Computed values

Formula; Space group; Case; Method; Remark; Result
TlBi2; P6/mmm, No. 191; cell and coordinates from the r²SCAN meta-GGA; r²SCAN + Boltzmann transport with a constant relaxation time; "this method missed its lab check on Hall coefficients for a constant mean free path; without dispersion, so weakly bound layers or chains may lie too far apart; the lattice has imaginary phonons at 295 K in one or more functionals; a component's sign depends on the scattering that is assumed"; "ordinary RH at 295 K (H ∥ a, low-field limit, negative if electron-like) 0.090 ×10⁻¹⁰ m³/C; ordinary weak-field Hall coefficient at 295 K with the field along the c axis (negative for electron-like carriers) -2.70 ×10⁻¹⁰ m³/C; direction-averaged ordinary low-field Hall coefficient RH at 295 K (negative for electrons) -0.839 ×10⁻¹⁰ m³/C"
CaRh6As4; P-6m2; r2SCAN structure; PBEsol + Boltzmann transport with a constant relaxation time; the same calculation in r2SCAN missed its lab check on Hall coefficients for a constant mean free path; "ordinary RH at 295 K (H ∥ a, low-field limit, negative if electron-like) -2.17 ×10⁻¹⁰ m³/C; ordinary weak-field Hall coefficient at 295 K with the field along the c axis (negative for electron-like carriers) 0.892 ×10⁻¹⁰ m³/C; direction-averaged ordinary low-field Hall coefficient RH at 295 K (negative for electrons) -1.15 ×10⁻¹⁰ m³/C"
Sc2RuIn; P4/mmm, No. 123; cell and coordinates from the r²SCAN meta-GGA; HSE06 + Boltzmann transport with a constant mean free path; the same calculation in r2SCAN missed its lab check; "ordinary RH at 295 K (H ∥ a, low-field limit, negative if electron-like) 2.66 ×10⁻¹⁰ m³/C; ordinary weak-field Hall coefficient at 295 K with the field along the c axis (negative for electron-like carriers) 9.52 ×10⁻¹⁰ m³/C; direction-averaged ordinary low-field Hall coefficient RH at 295 K (negative for electrons) 4.95 ×10⁻¹⁰ m³/C"
ScCu4In; F-43m, No. 216; cell and coordinates from the r²SCAN meta-GGA; r²SCAN+SOC + Boltzmann transport with a constant relaxation time; "the same calculation in r2SCAN missed its lab check on Hall coefficients for a constant mean free path; the mean Hall coefficient's sign depends on the scattering that is assumed"; normal Hall coefficient at 295 K (low field, negative for n-type conduction) -135 ×10⁻¹⁰ m³/C